Simulation summary

* monoclinic P21/c Hf0.5Zr0.5O2 with 6.25% cation-site Ga doping and 1.56% of O sites vacant for charge compensation, lattice-matched to the polar phase's (111) plane under +3% biaxial strain, own minimum-energy orientation, cation disorder from a single Hf15Zr15Ga2O63 SQS: r²SCAN+rVV10 (remark: not checked against measurements) min(apc, bpc, cpc) 4.979 Å, intermediate edge length of the pseudocubic cell 5.146 Å, pseudocubic long-axis length 5.306 Å